Calculated properties

At the transition-state theory on optB88-vdW//r2SCAN+rVV10 level, pivalic acid adsorbed on bare Mo(110) (1.12 nm² cell, gas at 10 Pa) (remark: not checked against measurements) shows a log10 of the fractional coverage of physisorbed or chemisorbed intact molecules in equilibrium with the gas at 250 °C, not counting reactions of 0.0.

At the r2SCAN molecular dynamics level, one impact of a neutral 5 eV F atom on bare monoclinic HfO2(-111) slab (incident along the normal, aimed at a point 0.1 Å from the highest Hf atom, on a line that passes 1.69 Å from O at the top and 0.10 Å from Hf 0.9 Å below the top, slab at 0 K) (remark: one trajectory, not a mean) shows a maximum depth reached by the incident F (zero at the highest slab atom, positive into the slab) of -0.59 Å, a distance of closest approach between the projectile and any Hf atom of 1.49 Å and a distance of closest approach between the projectile and any O atom of 1.85 Å.

At the ωB97X-D3(BJ) level, gaseous CoHCl⁻ (triplet, anion of: chlorohydridocobalt) shows a zero point energy (ZPE) of 0.170 eV.

At the ωB97M-V/SMD//B3LYP-D4 level, the aqueous oxidation of the Si-As bond of SiH2(OH)-AsH2 (a cluster model of arsenic-doped silicon) by H2O2 (3 further explicit waters, etchant at 1 mol/L, multistep oxidation) (remark: this method missed its lab check) shows a reactant-complex free energy at 25 °C, referenced to the free reactants of 24.9 kJ/mol, a Gibbs free energy change for forming the intermediate adduct from the separated reactants at 25 °C of 72.1 kJ/mol, a Gibbs energy of the second transition state relative to the separated reactants (As-O forms, Si-As breaks, O-O breaks and 2 H transfers, 25 °C) of 104.1 kJ/mol and a relative free energy of the product complex (PC) at 25 °C, with the sum of the isolated reactants set to zero of -371.1 kJ/mol.

According to ωB97M-V//ωB97X-D3(BJ), gaseous HCO (name: formyl radical) has an energy change of the cation on relaxation from the neutral geometry of -1.35 eV.

At the PBEsol on r2SCAN geometries level, the model's 67 O atoms bonded to three Al in the amorphous Al2O3 in a stack of amorphous Al2O3 between TiN(001) electrodes (remark: atoms' shifts narrowly missed their lab check; one small model of the interface; the stack has a lower, rebuilt form; the shift's zero is unsure by a few tenths of an eV) shows a site-averaged initial-state O 1s XPS shift relative to the mean line 3 to 5.5 Å away from the metal in amorphous Al2O3 of 0.18 eV, a minimum O 1s initial-state CLS with respect to the average line position 3–5.5 Å from the metal in a-Al2O3 of -0.79 eV and a highest oxygen 1s core-level binding-energy shift (initial state) from the average over the amorphous Al2O3 region 3 to 5.5 Å from the metal of 1.42 eV.

According to scalar-relativistic LDA, a two-atom system of uncharged Be and Ar in free space (lowest electronic state found, head-on collision, by centre-of-mass energy) (remark: not checked against measurements) has a distance of closest approach at 1000 eV of 0.2709 Å and a distance of closest approach at 3000 eV of 0.1472 Å.

At the RPBE//rev-vdW-DF2 level, *Ti(N(CH3)2)2Cl2 + *AlCl2 → *Ti(N(CH3)2)2Cl + *AlCl3 on Al3Ti(110) (Al-terminated) (remark: this method puts whole depositions too far uphill) shows a surface reaction energy ΔE, each adsorbate in its own cell of -0.29 eV.

According to rev-vdW-DF2 on r2SCAN+rVV10 geometries, a lone Zn atom on free-standing graphene with a N–O alternately co-doped double vacancy (4 rim atoms substituted) (remark: not checked against measurements; leaving the opening costs more) has an energy barrier for passing through the monolayer from its lowest-energy site of 0.37 eV.

According to PBEsol + Boltzmann transport with a constant mean free path, Ti2Sn3 (Cmce, No. 64) (r2SCAN structure, axes a < c < b) (remark: not checked against measurements) has a transverse orbital magnetoresistance ratio averaged over three axes for field times mean free path of 100 T nm of 3.5 %, a transverse orbital magnetoresistance ratio averaged over three axes for field times mean free path of 1000 T nm of 86 %, an orbital Δρ_∥/ρ_0 averaged over three axes at Bℓ = 100 T·nm of 2.0 % and an orbital Δρ_∥/ρ_0 averaged over three axes at Bℓ = 1000 T·nm of 34 %.

At the r2SCAN+rVV10 level, charge-compensated Y/Ge co-doped polar orthorhombic Hf0.5Zr0.5O2 (Pca2_1) with Y on 6.25% and Ge on 3.12% of cation sites and vacancies on 1.56% of O sites (stress-free, one quasi-random Zr15Hf14Y2GeO63 cell, uniform polarization reversal with oxygen crossing the cation planes, through Pbcm) (remark: this method missed its lab check; real films switch at far lower fields) shows a forward-switching intrinsic E_c, from the steepest gradient of the energy–polarization path of 17.3 MV/cm and a backward intrinsic coercive field (maximum-slope estimate from the switching path) of 17.7 MV/cm.

At the r2SCAN on HSE06 geometries level, F_{O}–F_{i} in α-quartz silica (charge -1, spin 1/2, about C1 symmetry, nucleus: Si with 3 O at 1.63 to 1.65 Å, with the most spin) (remark: this charge is never the stable one; the isotropic part lacks core polarization) shows a Fermi-contact hyperfine coupling a for silicon-29 of -1252 MHz and a ²⁹Si anisotropic hyperfine parameter b (with A∥ = a + 2b) of -53.5 MHz.